Mg2(BH4)F3 (space group #148); r²SCAN+rVV10; formation energy per atom: -1.78 eV/atom
sodium ferrate(V) (Na3FeO4) (space group #121); r²SCAN+U; formation energy per atom: -1.44 eV/atom
UPdGe (space group #62); r2SCAN meta-GGA; formation energy per atom: -0.66 eV/atom
Al3CrO6 (space group R32); DFT (PBE); formation energy per atom: -2.71 eV/atom
tungsten trifluoride (WF3) (space group #167); r²SCAN+U+rVV10; formation energy per atom: -2.50 eV/atom
CsNiF4 (space group #123); r²SCAN+U; formation energy per atom: -2.33 eV/atom
NiAs-type RhBi; r2SCAN meta-GGA; formation energy per atom: -0.19 eV/atom
thallium chloride (TlCl) (space group #194); r²SCAN+rVV10; formation energy per atom: -1.16 eV/atom [experiment: TlCl (cubic, Pm-3m): formation enthalpy = -204 kJ/mol (298 K)]
CuNi3Sn2S8 (space group Imm2); r2SCAN meta-GGA; formation energy per atom: -0.45 eV/atom
LuHBr2 (space group #160); vdW-DF-cx; formation energy per atom: -1.50 eV/atom
nickel(III) phosphate (NiPO4) (space group #15); r2SCAN meta-GGA; formation energy per atom: -1.76 eV/atom
MgPtAu4 (space group P-6); r2SCAN meta-GGA; formation energy per atom: -0.26 eV/atom
Re5MnB2 (space group Amm2), no spin; r2SCAN meta-GGA; formation energy per atom: -0.15 eV/atom
Nb4MoRu3 (space group #229); DFT (PBE); formation energy per atom: -0.22 eV/atom
PdHfF6 (space group #148); r2SCAN meta-GGA; formation energy per atom: -3.04 eV/atom
SrPbVI6 (space group #146); DFT (PBE); formation energy per atom: -0.94 eV/atom
Li3FeSiO5 (space group #5); PBE+U; formation energy per atom: -2.35 eV/atom
AcNiO3 (space group Pm-3m); r2SCAN meta-GGA; formation energy per atom: -2.48 eV/atom
sodium antimonate (NaSbO3) (space group #70); HSE06 hybrid DFT; formation energy per atom: -1.58 eV/atom
Na2CoTiO4 (space group #7); r2SCAN meta-GGA; formation energy per atom: -2.25 eV/atom
Zn(OH)Cl (space group #4); r2SCAN meta-GGA; formation energy per atom: -1.31 eV/atom
Y3Ag3Sn2Se8 (space group #166); r²SCAN+rVV10; formation energy per atom: -1.15 eV/atom
RbSrPt4 (space group #65); DFT-LDA; formation energy per atom: -0.43 eV/atom
LaMoN3H2 (space group #99); r2SCAN meta-GGA; formation energy per atom: -0.61 eV/atom
Sc7As9 (space group #225); r2SCAN meta-GGA; formation energy per atom: -1.30 eV/atom
EuIr2Ge2 (space group #139); r2SCAN meta-GGA; formation energy per atom: -0.78 eV/atom
Ca2YMo3O8 (space group #166); r²SCAN+U; formation energy per atom: -2.68 eV/atom
Ba4Mo9S22 (space group #2); r²SCAN+rVV10; formation energy per atom: -1.28 eV/atom
protactinium pentoxide (Pa2O5) (space group #194), no spin; r²SCAN+U; formation energy per atom: -3.95 eV/atom
TiMn2Pd3Sb3 (space group #44); r²SCAN+rVV10; formation energy per atom: -0.54 eV/atom
indium(I) iodide (InI) (space group #63); DFT (PBE); formation energy per atom: -0.49 eV/atom [experiment: formation enthalpy = -116.3 kJ/mol (298 K)]
ordered Cs0.5Rb0.5Au (space group #225); r2SCAN meta-GGA; formation energy per atom: -0.32 eV/atom